Cu$_{2}$ZnGe$_{0.5}$Sn$_{0.5}$S$_{4}$ (#121), configurationally random alloy | HSE | calculated bowing parameter b of the energy gap 0.10 eV